r2SCAN+rVV10 run on amorphous SiO2 surface bearing 4.1 OH groups per nm², reaction C4H11O2Si* + H2 → C4H12O2Si + H* at a full inhibitor layer of butyltrihydroxysilane (bound by Si(nBu)(OH)3 + H* → SiC4H11O2* + H2O; 2.8 per nm²), 1.45 nm² surface unit cell (remark: one patch of a glass that a learned potential made; the slab has a lower form) finished: dTS(Si–H) of the bond formed in the reaction = 1.67 Å, dTS(H–O) of the bond formed in the reaction = 1.09 Å, H-H separation in the transition state, bond broken in the reaction = 1.18 Å, dTS(Si–O) of the bond cleaved in the reaction = 1.97 Å, lower bound on the saddle-point imaginary frequency = 767 cm⁻¹, zero-point vibrational energy (ZPVE) correction to the transition-state energy vs separated reactants = 0.12 eV